First-principles data

compound & case & theory & remark & result \\
\hline
rearranged form of bare β-Ga2O3(010) & recoil ejection of O from the surface, O knocked outward at 0° to the surface normal, no atom higher, 2 O-Ga bonds to the substrate, 1.37 nm² supercell at 0 K & r²SCAN molecular dynamics & not checked against measurements & estimated outward kinetic energy of the ejected O atom after a recoil of 8.276 eV 0.17 eV; estimated outward kinetic energy of the ejected O atom after a recoil of 9.161 eV 1.42 eV \\
fluorinated monoclinic HfO$_{2}$($\bar{1}$11) surface with 18.3 F atoms per nm² & recoil ejection of O from the surface, kick 25° from the outward normal at a random open azimuth to the O atom, which has 3 O-Hf bonds to the surface and lies 1.84 Å below the highest atom, 1.31 nm² cell at 0 K & r²SCAN molecular dynamics & not checked against measurements & estimated outward kinetic energy of the ejected O atom after a recoil of 11.6 eV 0.24 eV; estimated outward kinetic energy of the ejected O atom after a recoil of 15.62 eV 4.03 eV \\